Simulation summary

At the LDA+U level, CdCl2-type NiCl2 in R-3m shows a net magnetic moment μ of 0.67 μB/atom.
According to DFT (PBE), AgInAsI(11-20) surface in R3m, no. 160 (8.6 Å film) has an electron affinity of 3.91 eV.
At the HSE06 hybrid DFT level, the (10-10) surface of 4H-SiC in P63mc (5.3 Å film, hydrogen-capped) shows an IP of 5.77 eV.
According to DFT (PBEsol), P at the N position (next to 2 Hf and 4 Zr) in ordered Hf0.25Zr0.75N in Cmmm, no. 65 (12.5% P) has a density of electronic states g(E) within roughly 0.4 eV on either side of the Fermi level of 0.313 states/eV per atom.
According to DFT (PBEsol), a neutral Sb monovacancy (site 5 of 6) in GaAl5Sb6 in Pm, no. 6 (24-atom cell, from the pure elements) has a ΔE_f of 3.22 eV.
According to PBEsol+D3(BJ), the (010) surface of Ga3AsSb2 in Imm2 (6.4 Å film) has an electron affinity of 4.56 eV.
According to MACE-MPA-0 (machine-learned potential), a neutral W monovacancy in NbWTe4 in P-6m2, no. 187 (24-atom cell, from the pure elements) (remark: doubtful: it includes the strain energy of another functional's geometry) has a ΔE_f of 1.24 eV.
According to DFT (PBEsol), ordered Sn0.5Ge0.5 in Cm, no. 8 has a cell parameter a of 7.480 angstrom, a lattice constant b of 4.320 angstrom and a c-axis lattice parameter of 18.01 angstrom.